Simulation summary

According to DFT (LDA), Cs2AuMnBr6 (space group I4/mmm) has a largest local spin magnetic moment μ_spin of 3.788 μ_B.